Ge (space group P43212), (001) surface, 7.1 Å film, hydrogen-capped by LDA => ionization potential 4.83 eV
C40 MoSi2 by PBE => theoretical HOMO-LUMO gap 0.057 eV
RhIrO4 (space group Cmmm, no. 65), neutral interstitial nitrogen atom, vs. pure elements, 24 atoms/cell by PBE => defect formation energy 3.76 eV
TaW3S7Se (space group P3m1, no. 156), neutral sulfur monovacancy (site 2 of 7), vs. pure elements, 36 atoms/cell by optB88-vdW (remark: doubtful: it includes the strain energy of another functional's geometry) => defect formation energy 3.51 eV
ordered Ge1.5Si1.5N4 (space group R3, no. 146), neutral nitrogen monovacancy (next to 2 Ge and 1 Si), vs. pure elements, 28 atoms/cell by PBE+D3 (remark: doubtful: it includes the strain energy of another functional's geometry) => defect formation energy 3.14 eV
YScAlN3 (space group P3m1), (11-20) surface, 8.0 Å film by PBEsol => specific surface energy 2.29 J m-2
ordered In0.5Ga0.5As (space group R3m, no. 160), neutral gallium monovacancy (site 2 of 2), 32 atoms per supercell by PBE => mean outward relaxation of the nearest neighbours around the defect -0.203 Å, largest displacement magnitude among host-lattice atoms 0.534 Å
SrMg2 Laves phase by PBE => density of electronic states g(E) within roughly 0.4 eV on either side of the Fermi level 0.741 states/eV per atom
AlCu(11-20) slab (space group P-6m2, no. 187), slab thickness = 13.8 Å by PBEsol => WF 4.16 eV
CSi3 (space group C2/m, no. 12) by r2SCAN => average distance from C to its 4 nearest neighbors 1.921 Å
Na5LiF6 (space group P-3m1, no. 164), neutral lithium interstitial, 36 atoms per supercell by PBE => theoretical max. energy gap near E_F 5.755 eV, theoretical HOMO-LUMO gap 0.000 eV
delta-WN(11-20) slab (space group P-6m2, no. 187), slab thickness = 5.7 Å by r2SCAN => specific surface energy 1.83 J m-2
Hf2N2O(1 0 0) slab (space group C2/m, no. 12), slab thickness = 17.8 Å by PBE0+D3(BJ) => theoretical band gap 3.79 eV
Ga2CS(11-20) slab (space group R3m, no. 160), slab thickness = 3.5 Å by HSE06@PBE => theoretical smallest direct gap 2.671 eV
PdNiSi2(1 1 0) slab (space group P2_1/m, no. 11), slab thickness = 8.6 Å by LDA => WF 4.88 eV
TiAg(1 0 0) slab (space group P4/nmm, no. 129), slab thickness = 5.7 Å by PBE => WF 3.65 eV
IrWO5 (space group Pm) by r2SCAN => density of electronic states g(E) within roughly 0.4 eV on either side of the Fermi level 0.263 states/eV per atom, largest on-site spin moment 0.001 μ_B
In4AlPAs4 (space group Cm, no. 8) by LDA => theoretical HOMO-LUMO gap 0.126 eV
wurtzite GaAs (space group P63mc), (10-10) surface, 13.8 Å film by rSCAN => conduction band minimum below the vacuum level 3.97 eV; vs observed: GaAs (F-43m): electron affinity 4.07 eV (300 K)
vacancy-ordered double perovskite Cs2PbCl6, substitutional gallium on the lead site, 1/4 substitution by PBE => substitution energy 0.09 eV
Ge5Sn2C5 (space group Pm, no. 6) by PBE+D3(BJ) => atomic volume 16.3 A^3/atom
15R-SiC (space group R3m), B substituting for C (site 2 of 5), 1 in 20 by MACE-MPA-0 (machine-learned potential) => substitution energy 1.72 eV
Li2TaNbO6(11-20) slab (space group R-3, no. 148), slab thickness = 7.7 Å by PBE => ionization potential 7.05 eV
Sn2Si4CGe5 (space group P1, no. 1), neutral germanium monovacancy (site 2 of 5), vs. pure elements, 24 atoms/cell by PET-OMAD-S (machine-learned potential) => defect formation energy 1.34 eV
Hg2Zn2Se2TeS (space group R3m, no. 160) by WC (remark: doubtful: it includes the strain energy of another functional's geometry) => enthalpy of mixing ΔH_mix from the R3m end members HgZnSeTe and HgZnSeS 18.14 meV per atom
MgCd4STe4 (space group Cm, no. 8), neutral cadmium monovacancy (site 1 of 4), 30 atoms per supercell by PBE => theoretical max. energy gap near E_F 0.931 eV, theoretical HOMO-LUMO gap 0.000 eV
Pb3GeSn2(0 1 0) slab (space group Imm2, no. 44), slab thickness = 20.9 Å by r2SCAN (remark: doubtful: it includes the strain energy of another functional's geometry) => specific surface energy 0.54 J m-2
ordered Mg0.5Cd0.5Te(11-20) slab (space group P3m1, no. 156), slab thickness = 9.2 Å by PBE+D4 => ionization potential 5.63 eV
Na3Li3Cl4Br2 (space group C2/m, no. 12) by PBEsol => bulk modulus B_0 27 GPa
ordered Ge0.5Si0.5O2(1 0 0) slab (space group Cmmm, no. 65), slab thickness = 12.3 Å by MACE-MPA-0 (machine-learned potential) => specific surface energy 1.09 J m-2
TiCoCuAl (space group P4mm), (110) surface, 6.0 Å film by PBEsol => WF 4.29 eV
CdTe, (10-10) film, about 12 Å thick, with Se for the outermost Te by SCAN => ionization potential 5.77 eV